DFT results

| compound | symmetry | case | theory | remark | result |
|---|---|---|---|---|---|
| 4H-silicon carbide | P63mc | carbon–magnesium complex (C_i–Mg_Si), 4H polytype, charge +1, spin 1/2, on the quasi-cubic site of Si, about Cs symmetry, nucleus: Mg with 5 C at 1.89 to 2.11 Å and 3 Si at 2.32 to 2.55 Å, part of the defect, 1.91 Å from the atom with the most spin | PBEsol on HSE06 geometries | - | ²⁵Mg quadrupolar coupling constant CQ -24.9 MHz; spin density integrated over the atom's Voronoi cell 0.020 electrons |
| bare monoclinic-phase ZrO2 (-111) substrate | - | Cl atom (bonded to 3 F, and to O of the surface) of intact adsorbed ClF3, adsorbed at an areal density of 0.75/nm² | HSE06 ΔSCF on r2SCAN+rVV10 geometries | not checked against measurements; at best metastable, as a reacted form is lower; less sure, as electrons probably drifted into a level that the hole pulls down | shift in Cl 2p3/2 core ionisation energy relative to chlorine attached to 3 F in ClF3 gas -4.03 eV |
| amorphous oxide of Ga and Zn in the atomic ratio 1:2 | - | Zn atom (bonded to 4 O; 3.65 Å from the defect) at an O vacancy (charge +2; the missing O was bonded to 1 Ga and 2 Zn; nearest metals Ga at 1.9 Å, Zn at 2.6 Å, Zn at 3.0 Å, Ga at 3.0 Å and Zn at 3.6 Å) | LAK on r2SCAN geometries | such values missed their lab check; a learned potential made the glass | ⁶⁷Zn C_Q -17.8 MHz |
| β-Si3N4 | P63/m | Bi on Si's site, charge -1, Bi relaxed off the site, like an interstitial beside a vacancy, no free-carrier scattering, averaged over directions | r2SCAN + T-matrix and Boltzmann transport | this method missed its lab check on dopants that give free carriers; the defect's scattering is probably a little low; rough, as it's largely extrapolated to long waves; this method makes the pure crystal's conductivity far too high | 300 K lattice thermal conductivity at a defect density of 1E21 cm-3 13.9 W m⁻¹ K⁻¹ |
| cubic Y2O3 | - | Mn on Y's site, on the Y site with 6 O neighbours at a mean 2.28 Å, net spin 3 μB at charge +1 and 4 μB at charge 0 | r²SCAN | such energies were too low in their lab check | vertical emission energy for recombination of a conduction band electron with the defect in charge state +1 1.36 eV; vertical photoionisation energy for electron release from charge state 0 4.29 eV |
| reaction Ti(N(CH3)2)3(Cp)* → Ti(N(CH3)2)3* + (Cp)* on Si-terminated C54-TiSi2(111) precovered with 13.2 H per nm² | - | in-plane cell area 1.82 nm² | r2SCAN+rVV10//rev-vdW-DF2 | the same calculation in rev-vdW-DF2 missed its lab check on clean surfaces' barriers; the surface itself rearranges; counts from the reactant's rearranged layer; the top may be too high, as its layer is in a higher form than the reactant's; the search may have missed a lower arrangement of the layer; may include a further rebuilding of the surface; it binds differently on the clean surface | transition-state destabilisation relative to the clean surface, both energies referenced to the gas (positive = less stable) 0.82 eV |
| Al2O3 layer on the (110) surface of In0.5Ga0.5As | - | O atom (bonded to 3 Al at 1.76 to 1.86 Å; 3.3 Å from the defect's centre; 1.7 Å into the amorphous Al2O3 from the interface) at a Ga dangling bond (backed by three As) with added F (charge 0; 0.6 Å into the In0.5Ga0.5As from the interface) in a stack | r2SCAN ΔSCF on HSE06 geometries | atoms' shifts narrowly missed their lab check; one small model of the interface; the alloy is an ordered stand-in | O 1s core-level shift with respect to the mean binding energy in the interior of a-Al2O3 without the defect -0.76 eV |
| reaction Hf(CH3)Cp2* → HfCp2* + CH3* on Si-terminated HfSi(210) (axes b < c < a) | - | - | r2SCAN+rVV10//rev-vdW-DF2 | this method puts whole depositions too far uphill | reaction energy with each species adsorbed separately 0.79 eV |
| GB diffusion of F in the Σ5 (310)[001] symmetric tilt GB of fcc Rh | - | - | RPBE | the same calculation in r2SCAN missed its lab check | substitutional fluorine energy relative to the most stable fluorine state there 0.06 eV; energy of the F_Rh–v_Rh pair above the most favourable F configuration there 0.79 eV; energy of F in the interstitial position above its ground-state configuration there 0.00 eV |
| Al(C2H5)2 on Al-terminated Ni2Al3(10-11) | - | - | rev-vdW-DF2 | - | minimum Al(ads)-Al(surf) bond distance 2.65 Å; nearest-neighbour C_ads–Al_surf distance 2.26 Å; maximum Al-C bond length within the adsorbate 2.16 Å; adsorbate C–C bond length 1.53 Å |
| surface reaction SiI3OH* → SiI3* + OH* on tetragonal MoSi2(110) (Mo/Si termination) | - | - | harmonic transition-state theory on rev-vdW-DF2 | this method missed its lab check on barriers | log10 k_fwd (s⁻¹) at 200 °C -0.1; log10 k_fwd (s⁻¹) at 300 °C 2.1; log10 k_fwd (s⁻¹) at 400 °C 3.7; base-10 logarithm of the per-site reverse rate constant in s⁻¹ at 300 °C and unit coverages 2.6; common logarithm of the reaction probability per molecule striking the surface from the gas at 300 °C 0.0 |
| pre-reactive complex for the protonolysis reaction AlF3 + CH3SH → Al(CH3S)F2 + HF in the gas phase | - | total electron spin 0 | ωB97X-D3(BJ) | - | S_rel (298 K, 1 bar, separated reactants as zero) -142.1 J/(mol K); Hirshfeld partial charge summed over the first reactant's atoms -0.38 e |
| iridium | Fm-3m | Ru impurity on the (111) surface, Ru substituting for a surface-layer Ir atom at the foot of the close-packed B-type step (triangular microfacet) on unreconstructed vicinal (332), terrace width 12.5 Å, one Ru per 8.1 Å of step | PBEsol | - | local magnetic moment on Ru 0.0 μ_B |
| zinc-blende gallium arsenide | F-43m | tellurium–gallium complex (Te_As–Ga_As), charge 0, spin 1/2, about Cs symmetry, nucleus: Ga with 3 As at 2.45 to 2.47 Å and 1 Ga at 2.56 Å, 2.56 Å from the atom with the most spin | r2SCAN on HSE06 geometries | - | spin density integrated over the atom's Voronoi cell 0.211 electrons |
| niobium nitride | Fm-3m | under uniaxial tension along [221], all other stress components relaxed | RPBE | not checked against measurements; in r2SCAN the structure is unstable, or nearly so, even before it's strained; the functionals may not fail in the same way; earlier instabilities weren't tested | critical engineering strain εc at peak tensile stress 8.8 % |
| HfSiO4 | I41/amd | P on Si's site next to Ti on Hf's site, charge -1, spin 1, about Cs symmetry, nucleus: P with 4 O at 1.51 to 1.56 Å, part of the defect, 3.17 Å from the atom with the most spin | HSE06 | the isotropic part lacks core polarization | isotropic hfcc a(³¹P) 2.37 MHz; dipolar ³¹P hyperfine coupling T (A∥ = A_iso + 2T) 0.94 MHz |
| inverse spinel zinc orthostannate | P4122 | strontium-for-tin substitution (Sr_Sn) | DD-RSH-CAM | the host's gap may be too wide | acceptor ionization energy (0/-1) 2.45 eV; (0/-1) CTL below the CBM 2.32 eV |
| In-Ga-Zn oxide (amorphous, 2:1:1 metal atomic ratio) | - | O atom (bonded to 4 In; 3.47 Å from the defect) at two interstitial H from a split H2 (charge 0; as one H on metal and a hydroxyl; the metals nearest to either H are In at 1.7 Å, Zn at 2.5 Å, Ga at 2.6 Å, In at 2.6 Å and Ga at 3.0 Å) | r²SCAN | not checked against measurements; a learned potential made the glass; the structure isn't a minimum in HSE06; with the core hole its sign may differ | O 1s binding energy shift without final-state effects, relative to the O average in the defect-free film -0.04 eV; O 1s binding energy shift in the initial-state approximation, relative to the same atom without the defect 0.41 eV |
| reaction AlH(N(CH3)2)* → AlH* + N(CH3)2* on Al/Cu-terminated η2-CuAl(001) (axes b < c < a) | - | - | rev-vdW-DF2 | this method puts whole depositions too far uphill | reaction energy with each species adsorbed separately 0.31 eV |
| anatase (titanium dioxide) | - | chromium-for-titanium substitution (Cr_Ti), charge -1, spin 3/2, about D2d symmetry, nucleus: O with 2 Ti at 1.87 to 1.95 Å and 1 Cr at 1.97 Å, 1.97 Å from the atom with the most spin, mean of 4 alike | HSE06 | - | a_iso(¹⁷O) 1.97 MHz; ¹⁷O dipolar hyperfine coupling T (A∥ = a_iso + 2T) 0.92 MHz; electric quadrupole interaction constant eQV_zz/h of O-17 -1.69 MHz; electric field gradient asymmetry parameter 0.42; spin density integrated over the atom's Voronoi cell 0.020 electrons; Ns↑ − Ns↓ in the atom's PAW sphere -0.001 electrons |
| the gas-phase protolysis BCl(OH)2 + H2O → B(OH)3 + HCl | - | - | transition-state theory with Eckart tunneling on ωB97M-V//ωB97X-D3(BJ) | this method missed its lab check on rates | log10 k at 100 °C (high-pressure limit, k in cm³ molecule⁻¹ s⁻¹) -20.2; log10 k at 200 °C (high-pressure limit, k in cm³ molecule⁻¹ s⁻¹) -18.7; log10 k at 300 °C (high-pressure limit, k in cm³ molecule⁻¹ s⁻¹) -17.7; log10 k at 400 °C (high-pressure limit, k in cm³ molecule⁻¹ s⁻¹) -16.9 |
| ZrCp(NMe2)3 adsorbed on aminated monoclinic HfO2(001), with 3.8 bridging NH2 and 3.8 bridging OH per nm² | - | coverage 0.95 per nm², intact | r2SCAN+rVV10 | the surface is metastable, as it has a lower form | surface distortion energy 0.01 eV; adsorbate deformation energy 0.02 eV; adsorbate-surface interaction energy E_int at the adsorbed geometry -1.06 eV; nonlocal dispersion component of E_ads -0.76 eV |
| Si0.5Ge0.5(100)-(2×1), with one H on each dimer atom | - | F atom (in C4F6; bonded to C; F-C 1.37 Å; one of 3 alike) of reacted hexafluorobutadiene (inserted into a surface Ge-Si bond), coverage 0.82 per nm² | PBEsol ΔSCF on r2SCAN+rVV10 geometries | not checked against measurements; one random arrangement of the alloy; other products may be lower | F 1s CLS relative to the F atom bonded to C in gas-phase C4F6, d(F–C) 1.31 Å -3.38 eV |
| fluorinated bixbyite In2O3(111), with 3.4 F per nm² | - | top In atom (originally bonded to 3 O and 3 F) carrying 3 CH3COO (the surface has 3 F fewer), 1.78 nm² cell | r2SCAN+rVV10 | a state may be metastable | Bader charge of the In atom 1.97 e; Q_Bader(ligands, total) -2.08 e; outward displacement Δz of the indium atom -0.08 Å; shortest In–surface bond length 2.10 Å; CN of In to the surface (remaining bonds, excluding ligands) 3 |